First-principles data

| formula | case | functional | remark | result |
|---|---|---|---|---|
| wurtzite AlN with Ca on 8.33% of the cation sites and Si on 8.33% of the cation sites | (0001) film at +2% biaxial strain, one quasi-random Al40Ca4Si4N48 cell | r²SCAN | the same calculation in r2SCAN+rVV10 missed its lab check | electromechanical coupling kt² 11.8 % |
| free-standing pristine h-BN monolayer with one Sn adatom | at the transition state for passing through | r2SCAN+rVV10 | - | deformation energy of the sheet 14.91 eV |
| gaseous Zr(OiPr)⁻ | anion of: isopropoxozirconium | ωB97M-V//ωB97X-D3(BJ) | - | ground-state spin multiplicity 3 |
| C at the Σ13 symmetric tilt grain boundary of bcc Mo with boundary plane (431) and tilt axis [-111] | one solute atom per 1.01 nm² | PBEsol | only its sign in r2SCAN was checked against measurements | Rice-Wang change in the work of separation per solute atom (negative if embrittling) (solute at its most stable site on either fracture surface) 0.37 eV |